According to PBEsol on HSE06 geometries, substitutional Mg on the Al site complexed with substitutional Zn on the Al site in AlN (charge -1, spin 1/2, about Cs symmetry, nucleus: Al with 4 N at 1.85 to 1.91 Å, 2.97 Å from the atom with the most spin) (remark: the isotropic part lacks core polarization) has an isotropic ²⁷Al hyperfine coupling a of 1.54 MHz and an axial ²⁷Al hyperfine coupling b (A∥ = a + 2b) of 0.34 MHz.
At the hybrid DFT (HSE06) level, Si on Al's site next to Si on Al's site in α-Al2O3 (space group R-3c) (charge -1, spin 1/2, about C3 symmetry, nucleus: Al with 6 O at 1.84 to 2.03 Å, 3.16 Å from the atom with the most spin, mean of 3 alike) (remark: this charge is never the stable one; the isotropic part lacks core polarization) shows an isotropic ²⁷Al hyperfine coupling a of 7.23 MHz and an axial ²⁷Al hyperfine coupling b (A∥ = a + 2b) of 0.74 MHz.